Computed values

crystal; system; functional; remark; result
elementary step CHOH* + * → CH* + OH* on Ni(111); -; r2SCAN+rVV10//rev-vdW-DF2; not checked against measurements; ΔrE for separately adsorbed species -1.10 eV
amorphous HfO₂ with 6.7 OH/nm²; "reaction O-[C6H11]* + Ru(EtCp)2 → O-Ru(EtCp)* + [C6H11]EtCp (Ru(EtCp)2 = bis(ethylcyclopentadienyl)ruthenium) at a full inhibitor layer of 3-hexyne (bound by hexyne + H* → C6H11*; 2.5 per nm²), surface cell area 1.19 nm²"; HSE06-D3(BJ)//r2SCAN+rVV10; "not checked against measurements; one patch of a glass that a learned potential made; the separated products may be too high"; reaction energy from the separated reactants to the separated products 2.90 eV
reaction Rh(chd)* → Rh(cyclo[CH2CHCHCHCHCH])* + H* on Rh(111); chd: 1,3-cyclohexadiene; rev-vdW-DF2; this method puts whole depositions too far uphill; ΔrE for separately adsorbed species -0.45 eV
the reaction SiCH3* + H* → CH4* + Si* on Si-terminated C54-TiSi2(111); -; rev-vdW-DF2; "not checked against measurements; the surface itself rearranges"; ΔrE for separately adsorbed species 0.19 eV
the reaction SiHOC(CF3)(CHC(CF3)(O))* → hfac* + SiH* on Ir(111); hfac: hexafluoroacetylacetonate; r2SCAN+rVV10//rev-vdW-DF2; not checked against measurements; ΔrE for separately adsorbed species 0.23 eV
bare Mo(110); "reaction C6H5* + H2 → C6H6 + H* at a full inhibitor layer of benzenethiol (bound by PhSH → C6H5* + S* + ½ H2; 2.0 per nm²), 1.54 nm² cell"; RPBE//r2SCAN+rVV10; r2SCAN+rVV10 missed its lab check on layers' densities and losses; "energy change of reaction from isolated reactants to adsorbed products -1.46 eV; reaction energy from the separated reactants to the separated products -1.15 eV; desorption energy E_des of the gas-phase product 0.31 eV"
Si(100)-(2×1), with one F on each dimer atom; "etch step (*Ge)2SiF2 + F(g) → (*Ge)SiF3 + *Ge• (F• breaking the Si-Ge back bond, from the Si side; once the site has reacted with 1 F2; Ge in place of two of the site's Si neighbours), 1.18 nm² cell"; HSE06-D3(BJ)//r2SCAN+rVV10 with a CCSD(T) cluster correction; "not checked against measurements; the path was followed in a higher electronic state"; reaction energy ΔEr from the isolated reactants to the product -4.09 eV
the reaction SiHF* → SiH* + F* on Si-terminated Mo3Si(110); -; RPBE//rev-vdW-DF2; not checked against measurements; ΔrE for separately adsorbed species 0.13 eV